Within HSE06, Mn₃FePt₄ (P4/mmm) (remark: not the ground state) is found to have a calculated bandgap energy of 0.0 eV.